Calculated properties

Within r2SCAN, trigonal Ba3FeBi2O9 in P-3m1 (at 1.5 GPa) is found to have a volume of 14.7 Å³ per atom.
PbTiO3 in Pm-3m (on the lattice of PbWO3) was studied in HSE12, where its theoretical smallest direct gap equals 3.174 eV.